DFT results

| Crystal | System | Theory | Remark | Result |
|---|---|---|---|---|
| slab model of the tetragonal ZrO$_2$ (101) surface (P42/nmc, free-standing, 5 cation layers) | indexed on a 3.6 × 3.6 × 5.2 Å cell, with 2 H2O taken up on each face per 45 Å² cell | r²SCAN+rVV10 | not checked against measurements | mean cation–O bond length for 3-coordinate O at the surface 2.15 Å; mean QTAIM charge of surface O with 3 nearest-neighbour cations -1.32 e; mean cation–O bond length for 4-coordinate O at the surface 2.26 Å; mean QTAIM charge of surface O with 4 nearest-neighbour cations -1.35 e; mean surface M–(μ_1-OH) distance 2.01 Å; mean Bader charge of surface μ_1-OH -0.65 e |
| a free-standing (011) film of 8 cation layers cut from polar orthorhombic (Pca21) HfO2 | polar axis c, with 2 × (O replaced by 2 F) on each face per 37 Å² cell | r²SCAN+rVV10 | not checked against measurements | mean bond distance from O to its 3 nearest-neighbor cations at the surface the polarization points toward 2.08 Å; average q$_{Bader}$ of O bound to 3 cations (P+ face) -1.29 e |
| slab model of the tetragonal Hf$_{0.5}$Zr$_{0.5}$O$_2$ (101) surface (P42/nmc, free-standing, 3 cation layers) | indexed on a 3.6 × 3.6 × 5.2 Å cell, Hf and Zr in alternate planes, in-plane lattice relaxed, with areas as cut, bare | r²SCAN+rVV10 | not checked against measurements; the film left that phase as it relaxed, and what it became depends on the search | mean cation–O bond length for 3-coordinate O at the surface 2.17 Å; mean QTAIM charge of surface O with 3 nearest-neighbour cations -1.34 e; mean cation–O bond length for 4-coordinate O at the surface 2.17 Å; mean QTAIM charge of surface O with 4 nearest-neighbour cations -1.35 e |